Computed values

compound	space group	case	method	result	measured
trigonal AsBGe<sub>3</sub>Mn<sub>6</sub>Nb<sub>6</sub>Si	P3, No. 143	-	DFT (r2SCAN)	maximum local moment m<sub>max</sub> 3.07 Bohr magnetons; J<sub>s</sub> 0.00 T; absolute spin polarisation at the Fermi level 0.00 %; energy advantage of parallel spin alignment over the best alternative arrangement -57 meV per magnetic atom	-
orthorhombic B<sub>2</sub>Ru<sub>3</sub>Ti	Pmc2<sub>1</sub>, No. 26	-	DFT (r2SCAN)	magnetic moment 0.00 μB/atom	-
monoclinic iridium diphosphide	P2<sub>1</sub>/c, No. 14	-	r2SCAN+rVV10	computed band gap 0.77 eV	optical gap 1.1 eV (300 K, direct)
cubic Fe<sub>2</sub>MnNTi<sub>3</sub>	Fd-3m, No. 227	-	DFT-PBEsol	bulk elastic modulus 227 GPa	-
orthorhombic GeO<sub>6</sub>Ru<sub>2</sub>	Pbcn, No. 60	-	DFT (r2SCAN)	ΔE<sub>f</sub> -1.33 eV/atom	-
trigonal AgInSe<sub>4</sub>Zn<sub>2</sub>	P-3m1, No. 164	-	r2SCAN+rVV10	bulk elastic modulus 68 GPa	-
hexagonal SnTi<sub>2</sub>	P6<sub>3</sub>/mmc, No. 194	(11-20) face	DFT (r2SCAN)	E<sub>vac</sub> − E<sub>F</sub> 4.29 eV	-
Sr3Y2Si3	C2/c	-	DFT (r2SCAN)	average volume per atom 32.4 Å3/atom	-
gamma-gallium(II) selenide	R3m, No. 160	-	vdW-DF-cx	D<sub>calc</sub> 5.04 g/cm^3; energy above the lowest-energy combination of other phases -67 meV atom⁻¹	GaSe (hexagonal, P63/mmc): density 5.03 g/cm³
TcTe2O6	I4cm	-	hybrid DFT (HSE06)	ΔE<sub>f</sub> -1.11 eV/atom	-
monoclinic Ni<sub>2</sub>O<sub>5</sub>Si	P2<sub>1</sub>/c, No. 14	-	r2SCAN+U	maximum local moment m<sub>max</sub> 1.20 Bohr magnetons; J<sub>s</sub> 0.27 T; absolute spin polarisation at the Fermi level 100 %; energy advantage of parallel spin alignment over the best alternative arrangement 14 meV per magnetic atom	-
AlB2-type yttrium diboride	-	-	DFT (r2SCAN)	shear modulus of elasticity 158 GPa; elastic modulus 360 GPa	-
orthorhombic B<sub>3</sub>Co<sub>3</sub>Mn<sub>2</sub>Mo	Pmma, No. 51	(001) face	DFT (r2SCAN)	E<sub>vac</sub> − E<sub>F</sub> 5.12 eV	-
monoclinic CoGaSe<sub>3</sub>	C2/m, No. 12	-	r2SCAN+rVV10	average volume per atom 19.6 Å3/atom	-
monoclinic Cd<sub>4</sub>F<sub>4</sub>H<sub>6</sub>MgO<sub>8</sub>Pb	Pm, No. 6	-	GW (G0W0 from HSE06)	computed band gap 3.96 eV	-
rhombohedral Al<sub>5</sub>Be<sub>20</sub>Mn<sub>3</sub>Ni<sub>2</sub>	R3m, No. 160	-	DFT (r2SCAN)	shear modulus of elasticity 128.8 GPa; elastic modulus 290 GPa	-
orthorhombic CuF<sub>2</sub>FeO<sub>4</sub>Ta	Pna2<sub>1</sub>, No. 33	-	r2SCAN+U	maximum local moment m<sub>max</sub> 3.90 Bohr magnetons; J<sub>s</sub> 0.00 T; energy advantage of parallel spin alignment over the best alternative arrangement -45 meV per magnetic atom	-
stannite Cu<sub>2</sub>HgSiTe<sub>4</sub>	-	-	r2SCAN+rVV10	D<sub>calc</sub> 6.51 g/cm^3; energy above the lowest-energy combination of other phases 0 meV atom⁻¹; crystal binding energy relative to isolated atoms 3.09 eV/atom	density 6.5416 g/cm³ (tetragonal, calculated from X-ray cell)
rhombohedral GaNiTe	R-3m, No. 166	-	r2SCAN+rVV10	D<sub>calc</sub> 7.39 g/cm^3; crystal binding energy relative to isolated atoms 3.81 eV/atom; total DOS at the Fermi energy 0.364 per eV per atom	-
rhombohedral AlCOSc	R-3m, No. 166	-	diffusion Monte Carlo on cohesion (with LDA's fixed nodes, against r2SCAN)	change in cohesive energy on going from DFT to diffusion QMC -0.02 eV/atom	-
triclinic CrCuF<sub>8</sub>	P-1, No. 2	-	r2SCAN+U+rVV10	magnetic moment 0.10 μB/atom	-
monoclinic InS<sub>5</sub>TaTl<sub>2</sub>	Pc, No. 7	-	DFT (r2SCAN)	D<sub>calc</sub> 6.04 g/cm^3; energy above the lowest-energy combination of other phases 38 meV atom⁻¹; crystal binding energy relative to isolated atoms 4.06 eV/atom	-
orthorhombic Al<sub>2</sub>O<sub>4</sub>V	Imma, No. 74	-	hybrid DFT (HSE06)	maximum local moment m<sub>max</sub> 2.12 Bohr magnetons; J<sub>s</sub> 0.00 T; energy advantage of parallel spin alignment over the best alternative arrangement -239 meV per magnetic atom	-
NaSbF6	Ia-3	-	DFT (r2SCAN)	bulk elastic modulus 29 GPa	-
hexagonal Cr<sub>3</sub>KO<sub>9</sub>Si<sub>2</sub>	P6<sub>3</sub>/mmc, No. 194	-	DFT (r2SCAN)	magnetic moment 0.00 μB/atom	-
monoclinic N<sub>4</sub>WZr<sub>2</sub>	Cm, No. 8	-	DFT (r2SCAN)	D<sub>calc</sub> 8.00 g/cm^3; crystal binding energy relative to isolated atoms 6.80 eV/atom	-
rhombohedral AlInO<sub>3</sub>	R3c, No. 161	-	hybrid DFT (HSE06)	average volume per atom 10.1 Å3/atom	-
cubic FeGaNi<sub>2</sub>	Fm-3m, No. 225	(110) face	DFT (r2SCAN)	specific surface energy 1.71 J/m²	-
orthorhombic O<sub>6</sub>WZnZr	Pbcn, No. 60	-	r2SCANh	average volume per atom 11.5 Å3/atom	-
trigonal Fe<sub>7</sub>Nb<sub>3</sub>Zr<sub>2</sub>	P-3m1, No. 164	-	DFT-PBEsol	ΔE<sub>f</sub> -0.17 eV/atom	-
orthorhombic As<sub>5</sub>LaSi<sub>3</sub>	Pnma, No. 62	-	r2SCAN+rVV10	magnetic moment 0.00 μB/atom	-
triclinic Cu<sub>3</sub>Mo	P-1, No. 2	-	DFT (r2SCAN)	average volume per atom 12.6 Å3/atom	-